Simulation summary

We ran r²SCAN on Ta5Ti2 (space group I4/mmm) ((100) biaxial strain, ε = -2.4%) and found that its average volume per atom is 17.6 Å³ per atom.
When Sn2Pb3SSe4 (space group R3m) ((0001) biaxial strain, ε = -4.5%) is calculated with MACE-MPA-0 (machine-learned potential), the E_strained − E_unstrained is 20.64 meV/atom and the average of the two in-plane principal stresses (tension taken as positive) is -2.590 GPa.
We ran LDA on CaSbTe3 (space group R-3) and found that its average volume per atom is 33.4 Å³ per atom.
When FeCu7 (space group I4/mmm) is calculated with EAM (force field), the polycrystalline shear modulus in the Voigt-Reuss-Hill approximation is 44.01 GPa, the VRH Young's modulus is 119.3 GPa, the ν (Hill average) is 0.355, the polycrystalline longitudinal sound velocity is 4.722 km s⁻¹, the isotropic aggregate VS is 2.240 km s⁻¹ and the θD from the mean sound velocity is 329.1 K.